First-principles data

Calculations on the (010) facet of Sr2CoReO6 (P21/c, No. 14) (5.5 Å thin film) with r2SCAN meta-GGA (remark: not the ground state) yield a magnetic moment of 0.40 μB per atom.

With DFT (PBEsol), we obtain for Mo3MnAl2C2 (Cm) a magnetic moment of 0.21 μB per atom.